With r2SCAN+rVV10, we obtain for Cs2CuAgCrTe4 (space group Cm) a volume per atom of 30.8 Å³ per atom.